DFT (PBEsol) predicts that RbK2Cu3Sb2 (R-3m) (constrained to the RbK2Cu3As2 lattice) has an elastic stiffness c33 of 71.95 GPa, an elastic stiffness c44 of 22.83 GPa, a Poisson's ratio νH in the Hill approximation of 0.307, a vL (polycrystal) of 3.578 km/s, a vt (polycrystal) of 1.889 km/s and an elastic-constant Debye temperature TD of 217.2 K.
DFT (r2SCAN) predicts that ScCo2Ga4 (R-3m) has an elastic stiffness c33 of 194.5 GPa, an elastic stiffness c44 of 49.58 GPa, a Poisson's ratio νH in the Hill approximation of 0.323, a vL (polycrystal) of 5.258 km/s, a vt (polycrystal) of 2.687 km/s and an elastic-constant Debye temperature TD of 367.5 K.
DFT (r2SCAN) gives Ca2CdO3 (P-3m1) an elastic stiffness c33 of 209.1 GPa, an elastic stiffness c44 of 62.48 GPa, a Poisson's ratio νH in the Hill approximation of 0.277, a vL (polycrystal) of 6.627 km/s, a vt (polycrystal) of 3.683 km/s and an elastic-constant Debye temperature TD of 511.5 K.
hybrid DFT (HSE06) predicts that RbTlSc2Te4 (P-6m2) has an elastic stiffness c33 of 61.44 GPa, an elastic stiffness c44 of 19.94 GPa, a Poisson's ratio νH in the Hill approximation of 0.255, a vL (polycrystal) of 3.252 km/s, a vt (polycrystal) of 1.865 km/s and an elastic-constant Debye temperature TD of 192.4 K.
DFT (PBEsol) gives InGa2Al3P6 (R3) (constrained to the InGa2Al3As6 lattice) an elastic stiffness c33 of 118.4 GPa, an elastic stiffness c44 of 35.14 GPa, a Poisson's ratio νH in the Hill approximation of 0.166, a vL (polycrystal) of 5.798 km/s, a vt (polycrystal) of 3.670 km/s and an elastic-constant Debye temperature TD of 418.9 K.
DFT (r2SCAN) predicts that MoAu7 (P-6m2) has an elastic stiffness c33 of 258.0 GPa, an elastic stiffness c44 of 36.43 GPa, a Poisson's ratio νH in the Hill approximation of 0.403, a vL (polycrystal) of 3.453 km/s, a vt (polycrystal) of 1.390 km/s and an elastic-constant Debye temperature TD of 181.2 K.
rev-vdW-DF2 gives Bi2S2Te (R3m) an elastic stiffness c33 of 37.91 GPa, an elastic stiffness c44 of 21.64 GPa, a Poisson's ratio νH in the Hill approximation of 0.244 and a directionally averaged hole effective mass (harmonic mean) of 0.677 m_e.
DFT (r2SCAN) gives Y6CuAuAl4 (I4/mmm) (constrained to the Sc6CuAuAl4 lattice) an elastic stiffness c33 of 162.6 GPa, an elastic stiffness c44 of 93.19 GPa, a Poisson's ratio νH in the Hill approximation of 0.338, a vL (polycrystal) of 5.648 km/s, a vt (polycrystal) of 2.793 km/s and an elastic-constant Debye temperature TD of 350.1 K.
DFT (PBEsol) predicts that Li3NbO4 (I-42m) has an elastic stiffness c33 of 84.03 GPa, an elastic stiffness c44 of 46.72 GPa, a Poisson's ratio νH in the Hill approximation of 0.285, a vL (polycrystal) of 5.664 km/s, a vt (polycrystal) of 3.107 km/s and an elastic-constant Debye temperature TD of 459.4 K.
DFT (r2SCAN) predicts that Sc4PtCu2Ga (R-3m) has an elastic stiffness c33 of 192.2 GPa, an elastic stiffness c44 of 44.60 GPa, a Poisson's ratio νH in the Hill approximation of 0.308, a vL (polycrystal) of 4.979 km/s, a vt (polycrystal) of 2.621 km/s and an elastic-constant Debye temperature TD of 335.6 K.
DFT (PBEsol) gives NaYPo2 (R-3m) an elastic stiffness c33 of 39.69 GPa, an elastic stiffness c44 of 16.61 GPa, a Poisson's ratio νH in the Hill approximation of 0.258, a vL (polycrystal) of 2.769 km/s, a vt (polycrystal) of 1.582 km/s and an elastic-constant Debye temperature TD of 163.4 K.
DFT (PBEsol) predicts that MgCdO2 (P4/nmm) has an elastic stiffness c33 of 224.6 GPa, an elastic stiffness c44 of 66.20 GPa, a Poisson's ratio νH in the Hill approximation of 0.305, a vL (polycrystal) of 6.176 km/s, a vt (polycrystal) of 3.272 km/s and an elastic-constant Debye temperature TD of 484.0 K.
hybrid DFT (HSE06) gives CaPb2Te3 (P-3m1) an elastic stiffness c33 of 62.44 GPa, an elastic stiffness c44 of 36.78 GPa, a Poisson's ratio νH in the Hill approximation of 0.250, a vL (polycrystal) of 3.301 km/s, a vt (polycrystal) of 1.905 km/s and an elastic-constant Debye temperature TD of 194.2 K.
DFT (PBEsol) gives LaCoGe (I4_1md) an elastic stiffness c33 of 144.9 GPa, an elastic stiffness c44 of 19.97 GPa, a Poisson's ratio νH in the Hill approximation of 0.377, a vL (polycrystal) of 4.308 km/s, a vt (polycrystal) of 1.917 km/s and an elastic-constant Debye temperature TD of 236.5 K.
DFT (r2SCAN) predicts that Mg3Al2S6 (R3) (constrained to the Mg3Al2Se6 lattice) has an elastic stiffness c33 of 62.96 GPa, an elastic stiffness c44 of 19.61 GPa, a Poisson's ratio νH in the Hill approximation of 0.189, a vL (polycrystal) of 5.602 km/s, a vt (polycrystal) of 3.470 km/s and an elastic-constant Debye temperature TD of 382.5 K.
DFT (PBEsol) gives V5Ru3 (P4/mmm) an elastic stiffness c33 of 417.7 GPa, an elastic stiffness c44 of 103.2 GPa, a Poisson's ratio νH in the Hill approximation of 0.321, a vL (polycrystal) of 6.716 km/s, a vt (polycrystal) of 3.446 km/s and an elastic-constant Debye temperature TD of 488.6 K.
DFT (r2SCAN) predicts that BaAu3Si (P4/nmm) has an elastic stiffness c33 of 107.7 GPa, an elastic stiffness c44 of 30.70 GPa, a Poisson's ratio νH in the Hill approximation of 0.380, a vL (polycrystal) of 3.003 km/s, a vt (polycrystal) of 1.321 km/s and an elastic-constant Debye temperature TD of 156.7 K.
hybrid DFT (HSE06) predicts that Lu4Co2NiZn (R-3m) has an elastic stiffness c33 of 167.2 GPa, an elastic stiffness c44 of 42.96 GPa, a Poisson's ratio νH in the Hill approximation of 0.291, a vL (polycrystal) of 3.822 km/s, a vt (polycrystal) of 2.075 km/s and an elastic-constant Debye temperature TD of 261.4 K.
DFT (PBEsol) predicts that Nb2Co3Mo (R-3m) has an elastic stiffness c33 of 431.7 GPa, an elastic stiffness c44 of 97.90 GPa, a Poisson's ratio νH in the Hill approximation of 0.307, a vL (polycrystal) of 6.488 km/s, a vt (polycrystal) of 3.423 km/s and an elastic-constant Debye temperature TD of 480.4 K.
DFT (PBEsol) predicts that NbNi4 (I4/m) has an elastic stiffness c33 of 302.1 GPa, an elastic stiffness c44 of 118.8 GPa, a Poisson's ratio νH in the Hill approximation of 0.342, a vL (polycrystal) of 6.026 km/s, a vt (polycrystal) of 2.951 km/s and an elastic-constant Debye temperature TD of 435.6 K.
vdW-DF3-opt2 gives LaRhP (P6_3/mmc) an elastic stiffness c33 of 152.8 GPa, an elastic stiffness c44 of 38.31 GPa, a Poisson's ratio νH in the Hill approximation of 0.348, a vL (polycrystal) of 4.869 km/s, a vt (polycrystal) of 2.348 km/s and an elastic-constant Debye temperature TD of 287.4 K.
DFT (PBEsol) predicts that InAl3SbAs3 (P3m1) (on the lattice of GaAl3SbAs3) has an elastic stiffness c33 of 146.5 GPa, an elastic stiffness c44 of 24.07 GPa, a Poisson's ratio νH in the Hill approximation of 0.325, a vL (polycrystal) of 5.068 km/s, a vt (polycrystal) of 2.580 km/s and an elastic-constant Debye temperature TD of 296.7 K.
hybrid DFT (HSE06) gives Ru2CoAl4 (P4/mmm) an elastic stiffness c33 of 315.7 GPa, an elastic stiffness c44 of 82.23 GPa, a Poisson's ratio νH in the Hill approximation of 0.272, a vL (polycrystal) of 6.907 km/s, a vt (polycrystal) of 3.863 km/s and an elastic-constant Debye temperature TD of 532.3 K.
DFT (r2SCAN) predicts that Mg3Pt2In2 (R-3m) (constrained to the Mg3Ni2In2 lattice) has an elastic stiffness c33 of 186.6 GPa, an elastic stiffness c44 of 33.87 GPa, a Poisson's ratio νH in the Hill approximation of 0.376, a vL (polycrystal) of 4.491 km/s, a vt (polycrystal) of 2.002 km/s and an elastic-constant Debye temperature TD of 258.6 K.
r2SCAN+D3(BJ) predicts that Sr3Bi2Se4Te2 (R-3m) (on the lattice of Sr3Bi2S4Te2) has an elastic stiffness c33 of 79.33 GPa, an elastic stiffness c44 of 44.06 GPa and a Poisson's ratio νH in the Hill approximation of 0.274.
DFT (r2SCAN) gives BiGaSeO6 (P312) (on the lattice of BiGaTeO6) an elastic stiffness c33 of 166.8 GPa, an elastic stiffness c44 of 60.44 GPa, a Poisson's ratio νH in the Hill approximation of 0.277, a vL (polycrystal) of 5.513 km/s, a vt (polycrystal) of 3.061 km/s and an elastic-constant Debye temperature TD of 433.2 K.
DFT (r2SCAN) gives Zr2Sn (P4/nmm) (on the lattice of Zr2Ge) an elastic stiffness c33 of 333.9 GPa, an elastic stiffness c44 of 53.26 GPa and a Poisson's ratio νH in the Hill approximation of 0.384.
DFT (PBEsol) gives InB2NSb2 (P3m1) (constrained to the GaB2NSb2 lattice) an elastic stiffness c33 of 294.3 GPa, an elastic stiffness c44 of 40.31 GPa, a Poisson's ratio νH in the Hill approximation of 0.314, a vL (polycrystal) of 5.729 km/s, a vt (polycrystal) of 2.982 km/s and an elastic-constant Debye temperature TD of 394.0 K.
DFT (r2SCAN) predicts that ScRhH6 (R-3m) has an elastic stiffness c33 of 157.1 GPa, an elastic stiffness c44 of 23.45 GPa, a Poisson's ratio νH in the Hill approximation of 0.309, a vL (polycrystal) of 5.753 km/s, a vt (polycrystal) of 3.024 km/s and an elastic-constant Debye temperature TD of 518.7 K.
DFT (r2SCAN) gives SrTiF6 (R-3m) (constrained to the SrCrF6 lattice) an elastic stiffness c33 of 175.8 GPa, an elastic stiffness c44 of 26.36 GPa, a Poisson's ratio νH in the Hill approximation of 0.333, a vL (polycrystal) of 5.467 km/s, a vt (polycrystal) of 2.737 km/s and an elastic-constant Debye temperature TD of 394.3 K.
DFT (PBEsol) predicts that Nb3Ru4Cu (I4/mmm) has an elastic stiffness c33 of 372.7 GPa, an elastic stiffness c44 of 105.3 GPa, a Poisson's ratio νH in the Hill approximation of 0.325, a vL (polycrystal) of 6.059 km/s, a vt (polycrystal) of 3.088 km/s and an elastic-constant Debye temperature TD of 420.1 K.
hybrid DFT (HSE06) gives Zr2RuSi3 (P6_3/mmc) an elastic stiffness c33 of 376.6 GPa, an elastic stiffness c44 of 111.3 GPa, a Poisson's ratio νH in the Hill approximation of 0.268, a vL (polycrystal) of 6.976 km/s, a vt (polycrystal) of 3.926 km/s and an elastic-constant Debye temperature TD of 525.8 K.